Q: What does r2SCAN+rVV10 give for PdGaS3 in No. 58?
A: The density is 4.41 g/cm³, the energy above competing phases is 49 meV/atom and the cohesive energy is 3.90 eV/atom.

Q: What does r²SCAN give for MgGa2SiO6 in Cmcm?
A: The density is 4.78 g/cm³ and the cohesive energy is 5.46 eV/atom.

Task: estimate the r²SCAN result for AlNb3O6 in No. 2.
Answer: density 4.92 g/cm³, energy above competing phases 155 meV/atom, cohesive energy 6.60 eV/atom and states at Fermi level 0.14 per eV per atom

Q: What does r2SCAN+rVV10 give for LiYZrON2 in Imm2?
A: The density is 5.09 g/cm³, the energy above competing phases is 90 meV/atom and the cohesive energy is 6.26 eV/atom.

Q: What does r²SCAN give for SrNbWO6 in P21/m?
A: The density is 6.52 g/cm³, the cohesive energy is 6.53 eV/atom and the states at Fermi level is 0.218 per eV per atom.

Q: What does r²SCAN give for NiPtCu in No. 107?
A: The density is 13.97 g/cm³, the energy above competing phases is 87 meV/atom, the cohesive energy is 4.79 eV/atom and the states at Fermi level is 0.93 per eV per atom.

Task: estimate the r2SCAN+rVV10 result for WAl2As4 in P21.
Answer: density 6.25 g/cm³, energy above competing phases 91 meV/atom, cohesive energy 4.31 eV/atom and states at Fermi level 0.09 per eV per atom

Q: What does r²SCAN give for Cs5KAsI3 in No. 156?
A: The density is 3.08 g/cm³, the energy above competing phases is 97 meV/atom, the cohesive energy is 2.24 eV/atom and the states at Fermi level is 0.12 per eV per atom.

Q: What does r2SCAN+rVV10 give for SnSiF in No. 2?
A: The density is 4.43 g/cm³, the energy above competing phases is 88 meV/atom, the cohesive energy is 4.39 eV/atom and the states at Fermi level is 0.14 per eV per atom.

Task: estimate the r²SCAN result for Ti3Ta2N4 in P-3m1.
Answer: density 9.62 g/cm³, energy above competing phases 30 meV/atom, cohesive energy 7.07 eV/atom and states at Fermi level 0.38 per eV per atom

Q: What does r2SCAN+rVV10 give for InGaSb4 in No. 6?
A: The density is 5.92 g/cm³, the energy above competing phases is 60 meV/atom, the cohesive energy is 2.89 eV/atom and the states at Fermi level is 0.10 per eV per atom.

Q: What does r2SCAN+rVV10 give for Fe4SnSe3S2 in No. 11?
A: The density is 4.97 g/cm³, the energy above competing phases is 61 meV/atom, the cohesive energy is 4.14 eV/atom and the states at Fermi level is 0.11 per eV per atom.

Q: What does r2SCAN+rVV10 give for Mo3CoP4 in No. 166?
A: The density is 6.85 g/cm³, the energy above competing phases is 267 meV/atom, the cohesive energy is 5.06 eV/atom and the states at Fermi level is 0.35 per eV per atom.

Q: What does r²SCAN give for BaCd2(AsO4)2 in No. 148?
A: The density is 5.82 g/cm³, the energy above competing phases is 6 meV/atom and the cohesive energy is 4.30 eV/atom.

Q: What does r²SCAN give for BaZnSb2O5 in P21/c?
A: The density is 4.75 g/cm³, the energy above competing phases is 88 meV/atom and the cohesive energy is 4.35 eV/atom.

Q: What does r²SCAN give for Nb6Mn6Ge4BSb in No. 189?
A: The density is 7.97 g/cm³, the energy above competing phases is 43 meV/atom, the cohesive energy is 4.96 eV/atom and the states at Fermi level is 0.43 per eV per atom.

Q: What does r²SCAN give for NbCrCo2 in No. 139?
A: The density is 8.27 g/cm³, the energy above competing phases is 28 meV/atom, the cohesive energy is 4.88 eV/atom and the states at Fermi level is 0.59 per eV per atom.

Task: estimate the r2SCAN+rVV10 result for Pb5Se4Cl2 in C2/m.
Answer: density 6.98 g/cm³, energy above competing phases 53 meV/atom and cohesive energy 3.46 eV/atom

Task: estimate the r²SCAN result for Y2CoTi2N5 in C2/m.
Answer: density 5.32 g/cm³, energy above competing phases 262 meV/atom, cohesive energy 5.96 eV/atom and states at Fermi level 0.12 per eV per atom

Q: What does r2SCAN+U give for Sr3MnO5 in No. 71?
A: The density is 5.26 g/cm³ and the energy above competing phases is 49 meV/atom.

Q: What does r²SCAN give for YRhZnSi in No. 139?
A: The density is 6.41 g/cm³, the energy above competing phases is 175 meV/atom, the cohesive energy is 4.67 eV/atom and the states at Fermi level is 0.43 per eV per atom.

In experiments on La2O3 (P-3m1), the cohesive energy is 7.052 eV per atom (heats of formation). In experiments on La2O3 (hexagonal, P-3m1), the density is 6.51 g/cm³ (X-ray).
Q: What does r²SCAN give for La2O3 (lanthana) in No. 60?
A: The density is 6.27 g/cm³, the energy above competing phases is 56 meV/atom and the cohesive energy is 6.90 eV/atom.

Q: What does r²SCAN give for MnCo3GaAl in P3m1?
A: The density is 7.80 g/cm³, the energy above competing phases is 15 meV/atom, the cohesive energy is 4.29 eV/atom and the states at Fermi level is 0.27 per eV per atom.

Task: estimate the r2SCAN+rVV10 result for Mg5Te4S in No. 82.
Answer: density 3.58 g/cm³, energy above competing phases 28 meV/atom and cohesive energy 3.34 eV/atom

Task: estimate the r²SCAN result for MgFe2Ir4Al in No. 141.
Answer: density 14.07 g/cm³, energy above competing phases -4 meV/atom, cohesive energy 5.88 eV/atom and states at Fermi level 0.16 per eV per atom

Task: estimate the r²SCAN result for ScIn5O4 in P-3m1.
Answer: density 6.37 g/cm³, energy above competing phases 58 meV/atom, cohesive energy 4.42 eV/atom and states at Fermi level 0.15 per eV per atom

Q: What does r2SCAN+rVV10 give for CsAuBr3 in No. 140?
A: The density is 5.74 g/cm³, the energy above competing phases is -42 meV/atom, the cohesive energy is 2.83 eV/atom and the states at Fermi level is 0.07 per eV per atom.

Q: What does r²SCAN give for CuAuGe in No. 62?
A: The density is 11.19 g/cm³, the energy above competing phases is 115 meV/atom, the cohesive energy is 3.65 eV/atom and the states at Fermi level is 0.26 per eV per atom.

Q: What does r²SCAN give for MnPd4H in No. 123?
A: The density is 10.35 g/cm³, the energy above competing phases is 11 meV/atom, the cohesive energy is 3.94 eV/atom and the states at Fermi level is 0.47 per eV per atom.

Q: What does r²SCAN give for Ti3FeCo4B2 in No. 127?
A: The density is 7.05 g/cm³, the energy above competing phases is 73 meV/atom, the cohesive energy is 5.47 eV/atom and the states at Fermi level is 0.40 per eV per atom.

Experiment gives MnFeO3 (bixbyite, Ia-3) a density of 4.945 g/cm³.
Task: estimate the r2SCAN+U result for MnFeO3 in No. 12.
Answer: density 4.67 g/cm³ and energy above competing phases 59 meV/atom

Task: estimate the r²SCAN result for Mo4B in P4/nbm.
Answer: density 9.32 g/cm³, energy above competing phases 295 meV/atom, cohesive energy 5.66 eV/atom and states at Fermi level 0.72 per eV per atom